Computed values

| formula | case | functional | remark | infrared intensity (per cell, field normal to the surface) [km/mol] |
|---|---|---|---|---|
| low-cristobalite SiO₂(101) (single-silanol coverage: 4.9 nm⁻²) | band of the O-H stretch of OH bonded to B (one mode per cell) at the reacting site before the step B-O-H* + HfCl4 → B-O-HfCl3* + HCl (earlier: BCl3 binds at O-H and loses Cl as HCl, then H2O replaces the grafted group's Cl with OH, releasing HCl (twice)), 1.6 nm² surface cell | r2SCAN+rVV10 | not checked against measurements | 36 |